| Compound | Space group | Method | Result |
|---|---|---|---|
| NaAgB<sub>2</sub>C<sub>2</sub> | P-3m1, no. 164 | vdW-DF-cx | density of states within about 0.2 eV of the Fermi energy 0.104 states/eV per atom |
| Li<sub>2</sub>AuSn | F-43m, no. 216 | PBE | density of states within about 0.2 eV of the Fermi energy 0.250 states/eV per atom; mean carrier speed at the Fermi energy 10.55 10⁵ m/s |